Relaxed structures from a DFT study of these cases:
- bulk polar (Pca21) HfO2; stress-free
- bulk hcp Ru; stress-free
- a shorted capacitor of polar (Pca21) HfO2 (111) between Ru(0001) electrodes; 6 cation planes thick, hcp Ru strained to fit the film, abrupt single-domain model

They can include metastable forms, forms that only their symmetry keeps from distorting, and reference structures, such as a clean host or a free molecule. Many lattices were held, and may come from another functional. Learned potentials proposed many of the starting structures, and made any amorphous part.

A periodic stack of film and electrode (2 F, 24 Hf, 48 O and 42 Ru atoms), relaxed in r2SCAN+rVV10 with its third lattice vector free:
116
Lattice="-3.4706 6.1986 0 -7.2375 0 0 -3.3934 -0.2169 31.212" pbc="T T T"
Hf -8.919 3.207 0.136
O -3.515 1.978 0.467
O -6.913 2.921 0.938
O -9.014 5.37 0.911
O -0.666 0.419 1.686
O -4.578 3.75 1.875
O -3.338 -0.011 2.034
O -9.096 3.201 2.243
Hf -3.56 2.034 2.719
O -5.475 1.163 2.751
Hf -7.276 2.093 2.854
Hf -8.64 5.258 2.957
Hf -5.153 5.324 3.05
O -6.92 4.088 3.461
O -1.773 1.211 3.781
O -10.451 5.078 3.845
O -4.115 2.551 4.595
O -8.036 5.831 4.894
O -6.825 2.103 5.014
O -5.33 5.315 5.183
O -8.949 3.283 5.634
Hf -7.006 4.128 5.69
Hf -3.514 4.203 5.786
Hf -1.407 1.172 5.871
Hf -5.147 1.248 5.98
O -6.92 -0.002 6.392
O -5.224 3.323 6.722
O -3.207 1.016 6.787
O -7.586 4.654 7.553
O -8.035 1.752 7.815
O -10.289 4.204 7.935
O -5.327 1.227 8.113
O -5.177 5.392 8.549
Hf -7.007 0.035 8.602
Hf -3.514 0.114 8.731
Hf -4.865 3.28 8.809
Hf -8.624 3.358 8.924
O -3.146 2.11 9.34
O -6.673 3.145 9.718
O -8.711 5.43 9.664
O -7.607 0.569 10.47
O -4.227 3.897 10.73
O -3.04 0.091 10.852
O -8.793 3.335 11.066
O -5.171 1.329 11.367
Hf -3.26 2.137 11.556
Hf -6.976 2.205 11.61
Hf -8.348 5.396 11.757
Hf -4.83 5.464 11.85
O -6.553 4.207 12.275
O -8.727 1.34 12.601
O -10.152 5.378 12.706
O -3.897 2.82 13.367
O -4.096 -0.002 13.488
O -6.475 2.114 13.694
O -8.622 3.636 14.12
O -4.987 5.477 14.086
Hf -6.638 4.17 14.363
Hf -8.275 1.304 14.591
Hf -10.442 4.33 14.644
Hf -4.757 1.358 14.81
O -6.508 0.189 15.376
O -2.805 1.651 15.55
O -4.986 3.398 15.561
F -7.348 5.42 15.813
F -7.382 2.682 15.893
Ru -2.988 1.559 17.73
Ru -5.035 3.348 17.746
Ru -5.758 0.571 17.762
Ru -7.691 2.441 17.919
Ru -9.742 4.199 17.857
Ru -7.122 5.096 17.891
Ru -11.71 5.949 17.854
Ru -2.567 0.064 19.842
Ru -4.592 1.812 19.775
Ru -7.209 0.915 19.868
Ru -9.261 2.711 19.866
Ru -6.591 3.59 19.853
Ru -11.25 4.465 19.863
Ru -8.668 5.352 19.867
Ru -5.639 0.655 21.96
Ru -10.299 1.527 21.958
Ru -7.675 2.422 21.959
Ru -5.071 3.29 21.96
Ru -9.707 4.186 21.988
Ru -7.092 5.069 21.955
Ru -11.743 5.953 21.976
Ru -9.819 0.03 24.105
Ru -7.184 0.925 24.091
Ru -4.612 1.81 24.119
Ru -9.228 2.689 24.092
Ru -6.616 3.585 24.113
Ru -11.261 4.45 24.115
Ru -8.635 5.355 24.124
Ru -5.662 0.627 26.249
Ru -10.294 1.526 26.193
Ru -7.681 2.408 26.188
Ru -5.097 3.279 26.248
Ru -9.682 4.166 26.222
Ru -11.713 5.956 26.188
Ru -7.102 5.063 26.273
Ru -9.716 0.12 28.237
Ru -7.191 0.899 28.223
Ru -9.195 2.689 28.198
Ru -11.227 4.443 28.204
Ru -4.588 1.752 28.264
Ru -6.669 3.569 28.316
Ru -8.713 5.321 28.34
O -11.22 4.23 30.172
O -4.487 1.386 30.31
O -9.013 0.859 30.385
O -6.701 3.938 30.433
O -8.872 5.08 30.772
Hf -6.933 5.941 31.049
Hf -8.567 2.953 31.099
Hf -10.732 5.96 31.139

A periodic stack of film and electrode (2 F, 24 Hf, 48 O and 42 Ru atoms), relaxed in r2SCAN+rVV10 with its third lattice vector free:
116
Lattice="-3.4706 6.1986 0 -7.2375 0 0 -3.3441 0.1965 31.43" pbc="T T T"
O -3.476 1.922 0.515
O -6.943 2.931 0.857
O -8.942 5.343 0.876
O -0.61 0.392 1.704
O -4.588 3.686 1.991
O -6.798 6.188 2.127
O -9.076 3.185 2.175
Hf -3.507 2.025 2.732
O -5.469 1.152 2.752
Hf -7.253 2.111 2.824
Hf -8.641 5.242 2.935
Hf -5.138 5.311 3.069
O -6.927 4.077 3.47
O -1.708 1.221 3.789
O -10.429 5.043 3.867
O -4.07 2.509 4.634
O -8.045 5.799 4.914
O -6.802 2.101 5.028
O -5.321 5.305 5.182
O -8.932 3.263 5.684
Hf -6.997 4.116 5.69
Hf -3.494 4.189 5.792
Hf -1.385 1.161 5.874
Hf -5.129 1.232 5.975
O -10.391 6.186 6.412
O -5.203 3.323 6.733
O -3.186 0.976 6.803
O -7.555 4.621 7.58
O -8.032 1.729 7.846
O -10.272 4.201 7.962
O -5.316 1.214 8.117
O -5.165 5.381 8.586
Hf -10.464 6.227 8.624
Hf -3.497 0.102 8.725
Hf -4.86 3.275 8.808
Hf -8.6 3.347 8.923
O -3.147 2.096 9.348
O -8.684 5.431 9.681
O -6.654 3.096 9.753
O -7.579 0.546 10.512
O -4.238 3.876 10.739
O -3.034 0.084 10.895
O -8.775 3.335 11.073
O -5.165 1.278 11.532
Hf -3.226 2.138 11.53
Hf -6.976 2.199 11.656
Hf -8.311 5.371 11.759
Hf -4.821 5.442 11.885
O -6.573 4.193 12.324
O -8.72 1.343 12.623
O -10.116 5.281 12.712
O -3.89 2.793 13.308
O -7.634 5.98 13.689
O -6.56 2.178 13.805
O -4.996 5.484 14.083
O -8.597 3.489 14.407
Hf -6.695 4.24 14.505
Hf -10.46 4.276 14.606
Hf -8.29 1.295 14.683
Hf -4.855 1.357 14.716
O -6.511 0.115 15.271
O -2.936 1.593 15.387
O -4.986 3.378 15.431
Ru -5.889 0.369 17.344
Ru -3.117 1.326 17.417
Ru -7.263 4.859 17.44
Ru -7.823 2.258 17.463
Ru -5.22 3.16 17.453
Ru -9.796 3.997 17.505
Ru -11.87 5.754 17.485
Ru -4.746 1.602 19.436
Ru -7.334 0.741 19.491
Ru -9.354 2.489 19.515
Ru -6.776 3.4 19.516
Ru -11.377 4.268 19.51
Ru -8.779 5.161 19.512
Ru -6.188 6.033 19.491
Ru -5.788 0.451 21.59
Ru -3.207 1.323 21.585
Ru -7.817 2.212 21.613
Ru -5.211 3.082 21.585
Ru -9.841 3.98 21.609
Ru -7.244 4.865 21.612
Ru -11.871 5.752 21.595
Ru -7.336 0.707 23.74
Ru -4.737 1.615 23.741
Ru -9.387 2.49 23.743
Ru -6.735 3.377 23.747
Ru -11.413 4.255 23.74
Ru -6.177 6.039 23.73
Ru -8.787 5.152 23.754
Ru -7.826 2.204 25.813
Ru -9.883 3.981 25.849
Ru -5.759 0.451 25.865
Ru -10.446 1.3 25.865
Ru -5.184 3.083 25.933
Ru -7.221 4.87 25.858
Ru -11.888 5.722 25.86
Ru -7.323 0.726 27.775
Ru -9.338 2.52 27.82
Ru -6.832 3.382 27.854
Ru -8.755 5.078 27.873
Ru -13.409 6.04 27.868
Ru -4.657 1.594 28.008
Ru -11.385 4.33 27.99
O -8.516 3.54 29.35
F -6.927 1.099 29.719
O -11.23 4.666 30.098
O -4.44 1.698 30.286
F -9.033 1.34 30.832
O -6.639 4.411 30.763
O -8.838 5.438 31.341
Hf -6.973 6.343 31.269
Hf -12.204 3.376 31.389
Hf -8.421 3.393 31.403
Hf -10.623 6.28 31.424
